Relaxed structures from a DFT study of Ag on Si's site at the Frank partial of interstitial type in Si (Fd-3m)

They can include metastable forms and reference structures, such as a clean host or a free molecule. Learned potentials proposed many of the starting structures, and made any amorphous part.

The defect in the dipole's cell (AgSi623, charge -1), relaxed in r2SCAN:
624
Lattice="20.0514 -20.3168 -0.0005 20.2121 20.3168 -0.0013 0 0 15.3992" pbc="T T T"
Si 25.352 -12.402 0.015
Si 25.369 -10.062 0.048
Si 18.649 -9.762 0.018
Si 14.118 -9.163 0.007
Si 20.898 -9.012 0.034
Si 14.14 -6.771 0.043
Si 27.847 2.855 0.05
Si 25.566 6.798 0.036
Si 18.799 9.019 0.035
Si 25.58 9.19 0.001
Si 21.046 9.773 0.014
Si 14.331 12.397 0.021
Si 27.653 -9.538 0.087
Si 27.655 -7.163 0.097
Si 20.93 -6.66 0.068
Si 29.931 -6.629 0.079
Si 23.208 -5.972 0.085
Si 16.377 -5.898 0.064
Si 29.936 -4.267 0.126
Si 23.269 -3.593 0.116
Si 16.395 -3.518 0.112
Si 25.554 -2.877 0.142
Si 11.804 -2.812 0.119
Si 18.677 -2.737 0.118
Si 21.052 2.75 0.115
Si 23.331 3.532 0.104
Si 16.458 3.6 0.13
Si 23.335 5.914 0.057
Si 16.498 5.976 0.091
Si 9.777 6.554 0.124
Si 18.777 6.667 0.07
Si 12.044 7.131 0.109
Si 12.04 9.51 0.089
Si 14.321 10.052 0.053
Si 18.733 -0.365 0.182
Si 25.463 -0.441 0.155
Si 21.015 0.376 0.176
Si 14.171 2.889 0.159
Si 9.757 4.158 0.172
Si 27.637 0.403 0.33
Si 14.182 0.469 0.273
Si 11.919 -0.297 0.425
Si 8.293 -1.337 1.473
Si 6.004 -1.135 1.602
Si 31.2 1.287 1.59
Si 5.946 1.126 1.659
Si 33.524 1.136 1.69
Si 3.834 1.954 1.747
Si 22.07 18.351 1.741
Si 19.725 -19.148 1.764
Si 6.383 -4.762 1.843
Si 8.503 -3.631 1.841
Si 35.739 -1.934 1.792
Si 33.599 -1.122 1.76
Si 37.788 1.975 1.754
Si 31.144 3.626 1.85
Si 22.122 16.01 1.84
Si 19.92 19.158 1.766
Si 24.112 -16.064 1.873
Si 17.549 -15.999 1.851
Si 19.744 -15.207 1.864
Si 26.439 -13.257 1.94
Si 13.068 -13.214 1.876
Si 19.748 -12.877 1.902
Si 15.254 -12.236 1.895
Si 21.982 -12.15 1.919
Si 15.274 -9.876 1.929
Si 10.811 -9.567 1.895
Si 17.504 -9.018 1.946
Si 10.859 -7.189 1.889
Si 33.314 -4.732 1.904
Si 35.604 -4.245 1.879
Si 6.357 4.736 1.898
Si 33.274 4.771 1.853
Si 28.843 7.225 1.889
Si 22.196 9.034 1.942
Si 28.888 9.602 1.892
Si 24.422 9.898 1.922
Si 17.701 12.153 1.92
Si 24.429 12.254 1.887
Si 19.934 12.885 1.898
Si 26.613 13.23 1.867
Si 13.243 13.255 1.946
Si 19.927 15.217 1.86
Si 28.739 -10.451 2.019
Si 22.009 -9.816 1.956
Si 24.283 -9.193 1.975
Si 30.998 -7.519 2.022
Si 24.315 -6.833 2.001
Si 17.529 -6.655 1.984
Si 26.59 -6.214 2.018
Si 12.983 -6.029 1.971
Si 19.794 -5.878 1.998
Si 26.705 -3.819 2.028
Si 12.975 -3.593 2.034
Si 19.838 -3.513 2.036
Si 29.006 -3.247 2.043
Si 22.133 -2.783 2.046
Si 15.238 -2.737 2.044
Si 24.503 2.748 2.032
Si 19.896 3.527 2.035
Si 26.759 3.62 2.018
Si 19.922 5.892 1.997
Si 26.726 6.056 1.966
Si 13.11 6.199 2.038
Si 22.184 6.671 1.978
Si 15.39 6.822 2.013
Si 8.693 7.488 2.034
Si 15.409 9.186 1.98
Si 17.684 9.817 1.956
Si 10.958 10.425 2.019
Si 22.184 -0.406 2.11
Si 24.473 0.346 2.135
Si 17.587 0.42 2.112
Si 17.606 2.796 2.057
Si 10.792 3.152 2.132
Si 13.073 3.793 2.075
Ag 28.759 -0.799 2.17
Si 15.317 -0.342 2.17
Si 10.877 0.715 2.426
Si 8.822 -0.068 3.336
Si 5.023 -1.923 3.548
Si 30.656 0.134 3.575
Si 7.146 1.595 3.578
Si 34.616 1.936 3.578
Si 20.743 -18.345 3.692
Si 32.375 -1.571 3.693
Si 2.866 -1.157 3.655
Si 36.81 -1.145 3.684
Si 2.83 1.155 3.671
Si 36.775 1.17 3.664
Si 18.9 18.355 3.691
Si 20.823 -16.003 3.783
Si 23.041 -15.266 3.801
Si 16.452 -15.229 3.778
Si 23.074 -12.954 3.841
Si 16.427 -12.906 3.815
Si 18.641 -12.097 3.83
Si 11.961 -10.219 3.823
Si 9.71 -6.535 3.805
Si 5.177 -4.211 3.759
Si 9.728 -4.146 3.789
Si 32.228 -3.887 3.838
Si 7.441 3.879 3.82
Si 29.994 4.222 3.813
Si 34.493 4.231 3.767
Si 29.997 6.596 3.813
Si 32.131 7.738 3.807
Si 25.581 9.191 3.85
Si 27.742 10.259 3.818
Si 21.048 12.114 3.826
Si 27.785 12.622 3.797
Si 23.259 12.926 3.808
Si 16.609 12.958 3.841
Si 23.22 15.247 3.77
Si 16.632 15.273 3.802
Si 18.847 16.012 3.78
Si 25.354 -12.399 3.866
Si 25.372 -10.057 3.898
Si 18.655 -9.755 3.867
Si 27.656 -9.53 3.939
Si 14.123 -9.158 3.857
Si 20.906 -9.004 3.883
Si 27.658 -7.151 3.944
Si 14.143 -6.767 3.892
Si 20.944 -6.649 3.917
Si 23.229 -5.96 3.928
Si 16.379 -5.896 3.913
Si 23.338 3.531 3.944
Si 23.337 5.914 3.905
Si 16.498 5.977 3.94
Si 18.777 6.668 3.918
Si 25.568 6.8 3.884
Si 18.798 9.02 3.883
Si 12.039 9.511 3.943
Si 21.046 9.773 3.863
Si 14.321 10.052 3.903
Si 14.331 12.396 3.869
Si 29.928 -6.6 3.977
Si 29.927 -4.226 3.975
Si 23.308 -3.577 3.955
Si 16.398 -3.516 3.96
Si 25.621 -2.888 3.953
Si 11.804 -2.812 3.968
Si 18.681 -2.736 3.963
Si 25.792 -0.462 4.01
Si 18.739 -0.365 4.026
Si 21.023 0.376 4.015
Si 21.058 2.75 3.96
Si 14.17 2.89 4.009
Si 27.952 2.912 3.986
Si 16.458 3.6 3.978
Si 9.755 4.159 4.022
Si 9.777 6.555 3.974
Si 12.042 7.132 3.96
Si 14.181 0.469 4.122
Si 11.917 -0.297 4.275
Si 28.164 0.449 4.272
Si 8.289 -1.337 5.324
Si 31.44 1.414 5.432
Si 6.001 -1.134 5.451
Si 33.701 -1.117 5.547
Si 5.942 1.126 5.508
Si 33.708 1.147 5.512
Si 19.726 -19.146 5.612
Si 35.814 -1.947 5.609
Si 3.831 1.954 5.596
Si 37.789 1.979 5.599
Si 22.068 18.353 5.589
Si 19.918 19.159 5.611
Si 24.112 -16.064 5.723
Si 17.55 -15.995 5.698
Si 19.747 -15.204 5.711
Si 13.089 -13.189 5.731
Si 15.271 -12.221 5.747
Si 10.812 -9.565 5.747
Si 10.859 -7.187 5.74
Si 6.382 -4.761 5.693
Si 35.617 -4.25 5.728
Si 8.502 -3.631 5.691
Si 31.203 3.704 5.726
Si 6.357 4.736 5.748
Si 33.321 4.805 5.713
Si 28.842 7.234 5.748
Si 28.887 9.609 5.747
Si 24.428 12.255 5.736
Si 19.934 12.886 5.746
Si 26.612 13.231 5.717
Si 19.928 15.217 5.708
Si 22.121 16.013 5.688
Si 26.44 -13.256 5.79
Si 19.752 -12.872 5.751
Si 21.988 -12.144 5.768
Si 15.281 -9.865 5.779
Si 22.016 -9.807 5.805
Si 24.292 -9.18 5.825
Si 17.511 -9.011 5.796
Si 17.535 -6.649 5.832
Si 12.984 -6.029 5.821
Si 19.8 -5.874 5.844
Si 33.324 -4.736 5.756
Si 19.922 5.892 5.845
Si 26.719 6.077 5.822
Si 22.184 6.671 5.825
Si 22.196 9.034 5.79
Si 15.409 9.186 5.829
Si 17.683 9.818 5.805
Si 24.422 9.898 5.771
Si 17.701 12.155 5.768
Si 13.249 13.253 5.797
Si 28.741 -10.448 5.869
Si 31.004 -7.522 5.883
Si 24.324 -6.814 5.854
Si 26.606 -6.199 5.874
Si 26.657 -3.787 5.902
Si 12.975 -3.593 5.882
Si 19.848 -3.508 5.878
Si 28.933 -3.143 5.941
Si 22.147 -2.781 5.88
Si 15.239 -2.737 5.891
Si 22.228 -0.404 5.911
Si 24.545 0.346 5.917
Si 17.607 2.796 5.903
Si 24.506 2.751 5.87
Si 19.897 3.528 5.879
Si 26.744 3.65 5.884
Si 13.072 3.793 5.924
Si 13.109 6.199 5.888
Si 15.389 6.823 5.862
Si 8.693 7.49 5.884
Si 10.96 10.422 5.877
Si 15.317 -0.343 6.016
Si 17.588 0.419 5.955
Si 10.791 3.152 5.981
Si 28.864 -0.681 6.319
Si 10.872 0.715 6.276
Si 8.816 -0.067 7.187
Si 30.889 0.097 7.263
Si 5.02 -1.922 7.399
Si 7.139 1.595 7.43
Si 20.741 -18.344 7.543
Si 32.548 -1.578 7.493
Si 2.863 -1.157 7.505
Si 36.821 -1.144 7.534
Si 2.828 1.155 7.522
Si 36.811 1.17 7.53
Si 34.664 1.946 7.455
Si 18.909 18.355 7.543
Si 20.823 -16.001 7.633
Si 16.469 -15.224 7.634
Si 5.176 -4.21 7.608
Si 9.727 -4.145 7.639
Si 34.515 4.238 7.629
Si 27.783 12.626 7.648
Si 23.219 15.25 7.617
Si 18.853 16.012 7.631
Si 23.041 -15.264 7.651
Si 23.077 -12.95 7.691
Si 16.434 -12.902 7.668
Si 25.357 -12.393 7.715
Si 18.646 -12.096 7.681
Si 11.959 -10.224 7.674
Si 25.376 -10.05 7.748
Si 18.655 -9.755 7.718
Si 14.122 -9.16 7.707
Si 20.904 -9.006 7.733
Si 14.143 -6.768 7.742
Si 9.709 -6.534 7.655
Si 32.25 -3.87 7.679
Si 7.44 3.878 7.67
Si 29.966 4.192 7.663
Si 29.986 6.578 7.667
Si 25.561 6.808 7.74
Si 32.125 7.73 7.658
Si 18.798 9.02 7.731
Si 25.577 9.198 7.703
Si 21.045 9.774 7.71
Si 27.739 10.264 7.671
Si 21.048 12.115 7.674
Si 14.335 12.395 7.72
Si 23.258 12.93 7.656
Si 16.612 12.956 7.693
Si 16.639 15.271 7.655
Si 27.661 -9.522 7.79
Si 27.661 -7.139 7.8
Si 20.935 -6.654 7.768
Si 29.924 -6.558 7.811
Si 23.216 -5.966 7.782
Si 16.38 -5.896 7.761
Si 29.937 -4.155 7.849
Si 23.268 -3.589 7.815
Si 16.399 -3.516 7.806
Si 25.555 -2.882 7.834
Si 11.803 -2.813 7.817
Si 18.683 -2.737 7.806
Si 21.045 0.375 7.835
Si 21.055 2.749 7.804
Si 27.901 2.846 7.818
Si 23.334 3.527 7.789
Si 16.456 3.6 7.824
Si 23.335 5.912 7.751
Si 16.498 5.976 7.788
Si 9.777 6.554 7.824
Si 18.776 6.668 7.765
Si 12.043 7.13 7.813
Si 12.041 9.509 7.796
Si 14.323 10.051 7.754
Si 25.553 -0.455 7.939
Si 18.751 -0.365 7.858
Si 14.169 2.887 7.855
Si 9.755 4.158 7.872
Si 14.178 0.467 7.966
Si 11.915 -0.298 8.121
Si 27.801 0.32 8.141
Si 8.285 -1.336 9.175
Si 31.396 1.361 9.237
Si 5.995 -1.135 9.304
Si 33.738 -1.108 9.422
Si 5.936 1.126 9.361
Si 33.679 1.153 9.355
Si 22.07 18.352 9.442
Si 19.738 -19.147 9.472
Si 6.381 -4.758 9.544
Si 8.502 -3.63 9.541
Si 35.842 -1.946 9.471
Si 3.824 1.954 9.451
Si 37.805 1.979 9.467
Si 22.124 16.011 9.54
Si 19.921 19.158 9.467
Si 24.11 -16.064 9.574
Si 17.558 -15.995 9.554
Si 19.752 -15.204 9.565
Si 26.44 -13.254 9.64
Si 13.083 -13.202 9.579
Si 19.754 -12.872 9.602
Si 15.266 -12.228 9.596
Si 21.988 -12.144 9.619
Si 15.277 -9.871 9.629
Si 10.811 -9.567 9.597
Si 17.506 -9.016 9.646
Si 10.859 -7.189 9.59
Si 33.326 -4.733 9.605
Si 35.621 -4.247 9.578
Si 31.189 3.663 9.56
Si 6.356 4.737 9.598
Si 33.308 4.789 9.56
Si 28.837 7.229 9.598
Si 22.193 9.036 9.637
Si 28.886 9.606 9.595
Si 24.415 9.909 9.618
Si 17.705 12.152 9.619
Si 24.424 12.263 9.585
Si 19.937 12.885 9.597
Si 26.61 13.234 9.568
Si 13.252 13.256 9.644
Si 19.932 15.216 9.559
Si 28.742 -10.445 9.719
Si 22.014 -9.809 9.656
Si 24.29 -9.182 9.676
Si 31 -7.495 9.725
Si 24.315 -6.818 9.706
Si 17.527 -6.654 9.683
Si 26.596 -6.201 9.728
Si 12.983 -6.03 9.67
Si 19.79 -5.88 9.696
Si 12.975 -3.594 9.731
Si 19.827 -3.516 9.732
Si 22.115 -2.786 9.742
Si 15.239 -2.738 9.739
Si 17.602 2.795 9.749
Si 24.474 2.753 9.729
Si 19.889 3.527 9.724
Si 26.73 3.623 9.727
Si 19.918 5.892 9.691
Si 26.716 6.063 9.666
Si 13.112 6.192 9.736
Si 22.178 6.673 9.67
Si 15.391 6.82 9.712
Si 8.694 7.492 9.733
Si 15.412 9.183 9.678
Si 17.686 9.816 9.655
Si 10.957 10.439 9.718
Si 26.633 -3.791 9.758
Si 28.91 -3.148 9.815
Si 22.137 -0.408 9.791
Si 17.584 0.419 9.789
Si 24.401 0.354 9.829
Si 10.793 3.15 9.831
Si 13.075 3.788 9.773
Si 15.316 -0.343 9.857
Si 28.817 -0.706 10.121
Si 10.877 0.713 10.125
Si 8.821 -0.067 11.035
Si 30.847 0.081 11.087
Si 5.015 -1.922 11.253
Si 32.523 -1.584 11.331
Si 7.144 1.595 11.277
Si 34.636 1.938 11.308
Si 20.734 -18.346 11.409
Si 2.856 -1.158 11.364
Si 36.827 -1.144 11.4
Si 2.823 1.155 11.38
Si 36.791 1.17 11.381
Si 18.913 18.355 11.403
Si 20.823 -16.003 11.487
Si 23.041 -15.266 11.502
Si 16.461 -15.229 11.483
Si 23.075 -12.952 11.542
Si 16.429 -12.907 11.518
Si 18.642 -12.1 11.531
Si 11.957 -10.229 11.522
Si 9.71 -6.534 11.504
Si 5.176 -4.21 11.46
Si 9.729 -4.144 11.488
Si 32.243 -3.876 11.526
Si 7.441 3.879 11.518
Si 29.958 4.173 11.501
Si 34.504 4.232 11.479
Si 29.986 6.564 11.51
Si 32.121 7.724 11.505
Si 25.573 9.203 11.542
Si 27.738 10.264 11.518
Si 21.048 12.114 11.527
Si 27.784 12.626 11.497
Si 23.258 12.928 11.51
Si 16.614 12.955 11.541
Si 23.219 15.249 11.472
Si 16.641 15.27 11.504
Si 18.855 16.012 11.481
Si 25.355 -12.396 11.566
Si 25.374 -10.052 11.599
Si 18.651 -9.759 11.568
Si 27.659 -9.525 11.639
Si 14.118 -9.163 11.556
Si 20.9 -9.011 11.584
Si 14.139 -6.771 11.592
Si 20.928 -6.659 11.618
Si 23.207 -5.972 11.634
Si 16.374 -5.9 11.612
Si 23.307 3.54 11.64
Si 23.324 5.921 11.599
Si 16.5 5.975 11.64
Si 18.778 6.666 11.618
Si 25.55 6.818 11.574
Si 18.799 9.018 11.584
Si 12.043 9.504 11.632
Si 21.046 9.772 11.563
Si 14.324 10.049 11.6
Si 14.337 12.393 11.567
Si 27.657 -7.142 11.651
Si 29.92 -6.561 11.664
Si 29.929 -4.157 11.717
Si 23.252 -3.595 11.667
Si 16.391 -3.52 11.659
Si 25.536 -2.886 11.69
Si 11.806 -2.813 11.667
Si 18.669 -2.74 11.662
Si 18.703 -0.367 11.713
Si 20.966 0.378 11.696
Si 21.033 2.751 11.654
Si 27.886 2.833 11.662
Si 14.172 2.887 11.707
Si 16.46 3.598 11.676
Si 9.756 4.157 11.721
Si 9.777 6.553 11.672
Si 12.045 7.127 11.654
Si 25.515 -0.459 11.785
Si 14.188 0.467 11.818
Si 11.923 -0.298 11.972
Si 27.776 0.299 11.959
Si 8.291 -1.337 13.022
Si 31.35 1.341 13.089
Si 6.003 -1.135 13.151
Si 5.946 1.126 13.209
Si 33.638 1.144 13.204
Si 19.707 -19.148 13.331
Si 35.812 -1.945 13.321
Si 33.699 -1.118 13.277
Si 3.835 1.953 13.299
Si 37.764 1.973 13.332
Si 22.059 18.354 13.302
Si 19.905 19.158 13.334
Si 24.112 -16.064 13.424
Si 17.547 -16 13.406
Si 19.744 -15.208 13.416
Si 13.077 -13.208 13.428
Si 15.26 -12.232 13.445
Si 10.81 -9.568 13.445
Si 10.859 -7.19 13.439
Si 6.383 -4.76 13.393
Si 33.329 -4.74 13.45
Si 35.62 -4.25 13.424
Si 8.504 -3.631 13.391
Si 31.178 3.649 13.403
Si 6.357 4.735 13.447
Si 33.296 4.781 13.409
Si 28.836 7.224 13.439
Si 28.886 9.601 13.441
Si 24.428 12.254 13.438
Si 19.935 12.885 13.449
Si 26.612 13.232 13.418
Si 19.928 15.217 13.412
Si 22.121 16.012 13.392
Si 26.439 -13.258 13.489
Si 19.748 -12.876 13.453
Si 21.983 -12.149 13.469
Si 15.274 -9.875 13.478
Si 22.01 -9.813 13.506
Si 24.285 -9.188 13.526
Si 17.502 -9.019 13.496
Si 17.524 -6.658 13.533
Si 12.983 -6.03 13.521
Si 19.786 -5.884 13.547
Si 26.701 3.66 13.546
Si 19.92 5.892 13.547
Si 26.703 6.081 13.493
Si 22.181 6.671 13.528
Si 22.195 9.034 13.491
Si 15.41 9.186 13.529
Si 17.685 9.817 13.507
Si 24.421 9.898 13.472
Si 17.701 12.154 13.471
Si 13.252 13.249 13.489
Si 28.741 -10.453 13.566
Si 31.008 -7.538 13.554
Si 24.311 -6.824 13.556
Si 26.59 -6.209 13.579
Si 26.625 -3.8 13.606
Si 12.975 -3.594 13.583
Si 19.823 -3.52 13.584
Si 22.109 -2.789 13.596
Si 15.238 -2.738 13.593
Si 22.091 -0.411 13.62
Si 24.329 0.357 13.646
Si 17.604 2.796 13.606
Si 24.456 2.757 13.565
Si 19.893 3.527 13.585
Si 13.075 3.792 13.623
Si 13.111 6.198 13.586
Si 15.391 6.821 13.562
Si 8.693 7.487 13.582
Si 10.962 10.412 13.555
Si 28.896 -3.153 13.681
Si 15.316 -0.343 13.72
Si 17.585 0.419 13.662
Si 10.793 3.151 13.68
Si 28.745 -0.695 13.974
Si 10.88 0.714 13.974
Si 8.824 -0.069 14.884
Si 30.775 0.056 14.942
Si 5.024 -1.923 15.099
Si 7.149 1.595 15.128
Si 20.744 -18.346 15.246
Si 32.467 -1.595 15.183
Si 2.868 -1.158 15.208
Si 2.832 1.154 15.222
Si 36.73 1.166 15.246
Si 34.555 1.919 15.186
Si 20.822 -16.004 15.335
Si 16.448 -15.236 15.334
Si 5.177 -4.212 15.309
Si 9.729 -4.146 15.339
Si 36.775 -1.148 15.266
Si 29.94 4.168 15.337
Si 34.488 4.22 15.33
Si 27.784 12.622 15.346
Si 23.22 15.247 15.32
Si 18.846 16.013 15.333
Si 18.875 18.358 15.263
Si 23.04 -15.268 15.351
Si 23.072 -12.956 15.391
Si 16.422 -12.912 15.367
Si 18.636 -12.104 15.381
Si 11.956 -10.228 15.371
Si 9.709 -6.535 15.354
Si 32.232 -3.898 15.363
Si 7.442 3.879 15.369
Si 29.985 6.559 15.353
Si 32.117 7.724 15.352
Si 27.741 10.259 15.367
Si 21.048 12.114 15.376
Si 23.259 12.926 15.359
Si 16.608 12.959 15.394
Si 16.632 15.275 15.358
